Mo2CrRuN4 [P3m1], (11-20) surface, 4.2 Å film by DFT-LDA (remark: doubtful: it includes the strain energy of another functional's geometry) → specific surface energy 2.74 J m⁻²
Sc4PdAg3 [P4/mmm], (110) surface, 11.8 Å film by DFT (PBEsol) → specific surface energy 1.29 J m⁻²
In2IrLa [#63], (001)-oriented surface, 16.3 Å film by rev-vdW-DF2 (remark: doubtful: it includes the strain energy of another functional's geometry) → specific surface energy 1.18 J m⁻²
CuMg2 [#70], (010)-oriented surface, 6.7 Å film by PET-OMat-S (machine-learned potential) → specific surface energy 0.95 J m⁻²
Ga2In2PSb3 [#156], (11-20)-oriented surface, 10.8 Å film by r2SCAN+D3(BJ)-ATM → specific surface energy 0.52 J m⁻²
PbInBa2P [#11], (010)-oriented surface, 4.7 Å film by DFT (PBEsol) → specific surface energy 0.47 J m⁻²
SnGeSeTe [R3m], (11-20) surface, 10.5 Å film by DFT (PBEsol) → specific surface energy 0.39 J m⁻²
rutile VO2 [P42/mnm], (101) surface, 7.2 Å film by HSE03 (remark: doubtful: it includes the strain energy of another functional's geometry) → specific surface energy 0.87 J m⁻²